L12 CoPt3 ([110], [001] shear strain component = +1.2%) was studied in MEAM (force field), where its energy relative to the unstrained structure equals 0.600 meV/atom and its shear stress component equals 1.117 GPa.
Within DFT-PBEsol, Sc3AlN4 in C2/m, #12 (under biaxial strain of +1.5% in the (001) plane, other dimensions fixed) is found to have an energy relative to the unstrained structure of 7.379 meV/atom and an average in-plane stress (tensile positive) of 7.606 GPa.
Within DFT-PBEsol, L1₂-ordered Pt3Ag ((001)-plane biaxial strain: +2.4%) (remark: doubtful) is found to have an energy relative to the unstrained structure of 9.912 meV/atom.
Within MS0, Ga2S2Te in I41md, #109 ((110)-plane biaxial strain: +1.5%) is found to have an energy relative to the unstrained structure of 1.141 meV/atom and an average in-plane stress (tensile positive) of 0.685 GPa.
Within PET-OMat-S+D3(BJ) (machine-learned potential), Al2S2IBr in Cm, #8 ([010], [100] shear strain component = +2.4%) is found to have an energy relative to the unstrained structure of 0.458 meV/atom and a shear stress component of 0.220 GPa.
Within PET-MAD-S 1.6 (machine-learned potential), K2NaIrH6 in Fm-3m (+1.6% biaxial strain in the (110) plane) is found to have an energy relative to the unstrained structure of 1.386 meV/atom and an average in-plane stress (tensile positive) of 1.015 GPa.
WMo2STe3Se2 in Cm, #8 (under biaxial strain of +3% in the (001) plane, other dimensions fixed) was studied in rVV10, where its energy relative to the unstrained structure equals 21.88 meV/atom and its average in-plane stress (tensile positive) equals 4.600 GPa.
Within PET-MAD-S 1.6 (machine-learned potential), cubic boron arsenide (uniaxial [001] strain of +3%) is found to have an energy relative to the unstrained structure of 8.909 meV/atom and a σ_uniaxial (tensile > 0) of 6.908 GPa.
Pb5SnS5Se in P3m1, #156 ((0001)-plane biaxial strain: +3.6%) was studied in AM05, where its energy relative to the unstrained structure equals 16.02 meV/atom and its average in-plane stress (tensile positive) equals 2.660 GPa.
Within DFT-PBEsol, cadmium silicon phosphide chalcopyrite (uniaxial [110] strain of +1.2%) is found to have an energy relative to the unstrained structure of 0.953 meV/atom and a σ_uniaxial (tensile > 0) of 1.210 GPa.
ZnV2O6 (zinc metavanadate) in Amm2, #38 (under biaxial strain of +2% in the (001) plane, other dimensions fixed) was studied in DFT-PBEsol, where its energy relative to the unstrained structure equals 7.297 meV/atom and its average in-plane stress (tensile positive) equals 3.800 GPa.
Ba2LaNbO6 in R-3, #148 ((0001)-plane biaxial strain: +0.8%) was studied in DFT-PBEsol, where its energy relative to the unstrained structure equals 1.417 meV/atom and its average in-plane stress (tensile positive) equals 1.797 GPa.
Within PET-MAD-S 1.6 (machine-learned potential), HfTiSi2S8 in I-4m2, #119 (uniaxial [100] strain of -1.5%) is found to have an energy relative to the unstrained structure of 1.542 meV/atom and a σ_uniaxial (tensile > 0) of -1.664 GPa.
Be2ZnHgS4 in P-42m, #111 ((001)-plane biaxial strain: +1%) was studied in DFT-r2SCAN, where its energy relative to the unstrained structure equals 1.186 meV/atom and its average in-plane stress (tensile positive) equals 1.030 GPa.
Within SevenNet-l3i5 (machine-learned potential), V5Pd in Cmmm, #65 (uniaxial [001] strain of -1.5%) is found to have an energy relative to the unstrained structure of 1.132 meV/atom and a σ_uniaxial (tensile > 0) of -1.782 GPa.
Within DFT-PBEsol, SrPb3S4 in R-3m, #166 (uniaxially strained by +1% along [1-100], zero transverse strain) is found to have an energy relative to the unstrained structure of 0.786 meV/atom and a σ_uniaxial (tensile > 0) of 0.959 GPa.
Within DFT-PBEsol, hexagonal Al4SiC4 ((0001)-plane biaxial strain: -1.5%) is found to have an energy relative to the unstrained structure of 7.675 meV/atom and an average in-plane stress (tensile positive) of -7.532 GPa.
Cu3Au-type MnNi3 ((001)-plane biaxial strain: -0.8%) was studied in MACE-MPA-0 (machine-learned potential), where its energy relative to the unstrained structure equals 1.355 meV/atom and its average in-plane stress (tensile positive) equals -2.412 GPa.
MgZnO2 in Cmmm, #65 ((001)-plane biaxial strain: -1.5%) was studied in MS1, where its energy relative to the unstrained structure equals 2.017 meV/atom and its average in-plane stress (tensile positive) equals -2.119 GPa.
wurtzite gallium arsenide (under biaxial strain of -1.5% in the (11-20) plane, other dimensions fixed) was studied in MS1, where its energy relative to the unstrained structure equals 4.187 meV/atom and its average in-plane stress (tensile positive) equals -2.090 GPa.
Within DFT-PBEsol, rhombohedral potassium niobate (uniaxially strained by +4.5% along [11-20], zero transverse strain) is found to have an energy relative to the unstrained structure of 15.78 meV/atom and a σ_uniaxial (tensile > 0) of 8.454 GPa.
Ca6S5Se in C2/m, #12 (uniaxial [100] strain of -2%) was studied in DFT-r2SCAN, where its energy relative to the unstrained structure equals 2.816 meV/atom and its σ_uniaxial (tensile > 0) equals -1.908 GPa.
Within WC, wurtzite beryllium oxide ((10-10)-plane biaxial strain: +1%) is found to have an energy relative to the unstrained structure of 1.794 meV/atom and an average in-plane stress (tensile positive) of 4.729 GPa.
Within rVV10, Bi2OS2 in P4/nmm, #129 ((110)-plane biaxial strain: +3%) is found to have an energy relative to the unstrained structure of 16.38 meV/atom and an average in-plane stress (tensile positive) of 3.545 GPa.